Calculated properties

## hydroxylated monoclinic ZrO2(-111), with 4.5 bridging OH per nm², surface Zr atom (bonded to 6 O, and to O of the adsorbate; 1.3 Å below the adsorbate-free surface's top heavy atom) beside the adsorbed product of the step O-HfCl3* + H2O → O-HfCl2(OH)* + HCl (earlier: HfCl4 binds at O-H and loses Cl as HCl), coverage 0.75 per nm²
PBEsol ΔSCF on r²SCAN+rVV10 geometries results
remark: its lab check passed, but had no case like this; the product may have lower forms; less sure for a transition metal in a compound
core-level Zr 3d5/2 binding-energy shift (relative to the substrate's own line): 0.08 eV